Simulation summary

crystal; case; method; remark; bond length Ta-H [Å]; shortest bond length Ta-Ta [Å]; longest bond length Ta-Ta [Å]
bare (110)-oriented tantalum surface; "surface Ta atom (bonded to H and 10 Ta; 0.1 Å above the adsorbate-free surface's top heavy atom) beside reacted AlMe2Cl (split into C2H5Al (on Ta), H (on Ta) and Cl (on Ta)), surface concentration Γ = 0.81 nm⁻²"; r2SCAN+rVV10; other products may be lower; 2.05; 2.76; 3.35